Simulation summary

formula & case & theory & remark & density of atomic contacts across the interface between film-side O and electrode-side Cr [per nm²] & shortest O(film)–Cr(electrode) distance [Å] & mean contact distance d(O_film–Cr_electrode) [Å] & density of atomic contacts across the interface between film-side Zr and electrode-side Cr [per nm²] & shortest Zr(film)–Cr(electrode) distance [Å] & mean contact distance d(Zr_film–Cr_electrode) [Å] \\
\hline
orthorhombic (Pca2_1) Hf0.5Zr0.5O2(001) ferroelectric capacitor with Cr(110) electrodes at zero bias & 8 cation planes thick, ordered alloy, bcc Cr strained to fit the film, abrupt single-domain model, polarization counted from cubic fluorite, at the interface that the polarization points toward & r²SCAN+rVV10 & not checked against measurements; the electrode is strained by up to 5.4% & 11.4 & 1.94 & 2.02 & 20.2 & 2.69 & 3.16 \\